First-principles data

compound & symmetry & case & theory & remark & result \\
\hline
TiSiO4 & Fmmm & - & MS2 & doubtful: it includes the strain energy of another functional's geometry & heat of formation -2.95 eV per atom \\
cubic Ba₂O₆SnTi & Fm3̄m, cubic & +1.2% isotropic strain within the (001) plane & rigid-ion Morse (force field) & without LO-TO splitting & highest optical phonon frequency at Γ 784 cm^-1 \\
orthorhombic CoCu₂Ni & Pmm2, orthorhombic & under uniaxial strain of +1% in the [100] direction & DFT-PBE & - & volume per atom 11.4 Å3/atom \\
rock salt LaSb & Fm3̄m, cubic & +1.5% isotropic strain within the (001) plane & DFT-PBEsol & - & ⟨vF⟩ 5.924 10⁵ m/s; ΔE vs. the undeformed cell 7.040 meV atom⁻¹; average in-plane stress (tensile positive) 2.107 GPa \\
tetragonal MgOsTaZn & P4mm, tetragonal & at 8 GPa & PET-OMAD-S (machine-learned potential) & - & volume per atom 15.0 Å3/atom \\
trigonal Cd₂SeTe₂Zn & P3m1, trigonal & - & DFT-PBEsol & - & elastic tensor component C44 14.26 GPa \\
Mn2FePd & P4/mmm & on the lattice of Mn2FeNi & optB88-vdW & - & magnetic moment per atom 1.89 μB per atom \\
SnMoS2Se2 & P3m1 & - & DFT (LDA) & - & density of states N(E) averaged over approximately EF ± 0.2 eV 0.268 states/eV per atom \\